{"formula": "unsupported (111) nanosheet comprising 5 cationic layers of orthorhombic Pca21-Hf₀.₅Zr₀.₅O₂", "case": "c polar axis, Hf and Zr ordered in alternate planes, 1 O²⁻ adions on the positive face and 1 O²⁻ vacancies on the negative face per 45 Å² cell", "xc": "PBEsol on r2SCAN+rVV10 geometries", "remark": "not checked against measurements", "difference in vacuum energy level, positively poled face minus negatively poled face [eV]": 0.25}